DFT results

Task: estimate the DFT (PBEsol) result for zinc-blende ZnS [F-43m].
Answer: average electron effective mass 0.17 m0
As measured, ZnS (F-43m) has an electron mass of 0.34 m_e (cubic).

Q: What does r2SCAN meta-GGA give for O4TeZn [P2/c]?
A: The average electron effective mass is 0.27 m0.

Task: estimate the PBEsol+D3(BJ) result for N2SiZn [R3m] (ε_biax = +1.5% in the (0001) plane).
Answer: average electron effective mass 0.20 m0

Q: What does DFT (PBEsol) give for nitratine (NNaO3) (under 7.5 GPa pressure) (remark: doubtful)?
A: The average electron effective mass is 2.72 m0.

Task: estimate the GLLB-SC result for rock-salt CaO [Fm-3m] (-1.6% uniaxial strain along [111]).
Answer: average electron effective mass 0.63 m0
As measured, unstrained CaO (phase not stated) has an electron mass of 0.68 m_e (700 to 800 K, polaron, Hall mobility).

Task: estimate the DFT-LDA result for ClK (under 4 GPa pressure).
Answer: average electron effective mass 0.40 m0
Experimentally, ClK (Fm-3m) at ambient pressure has an electron mass of 0.922 m_e (polaron mass, cyclotron resonance).

Task: estimate the mBJ result for beta-cristobalite SiO2 [I-42d].
Answer: average electron effective mass 0.65 m0
Measurements on SiO2 (amorphous) find an electron mass of 0.5 m_e (film, tunnelling effective mass, thermally grown thin oxide, Fowler-Nordheim tunnelling).

Task: estimate the PBEsol+D3(BJ) result for F2Sr [Fm-3m] (at the lattice parameters of HgF2).
Answer: average electron effective mass 0.51 m0

Task: estimate the DFT (PBEsol) result for C2SiZr [R3m].
Answer: average electron effective mass 0.50 m0

Task: estimate the DFT (PBE) result for wurtzite SeZn (under 1 GPa pressure).
Answer: average electron effective mass 0.10 m0
When SeZn (F-43m) at ambient pressure is measured, the electron mass is 0.14 m_e (298 K).

Task: estimate the RPBE result for FeSeS [P2/m] (1 + 1 superlattice) (remark: doubtful).
Answer: average electron effective mass 1.99 m0

Q: What does DFT (PBEsol) give for perovskite H3KMg (under uniaxial strain of -2.25% in the [111] direction, other dimensions fixed)?
A: The average electron effective mass is 0.35 m0.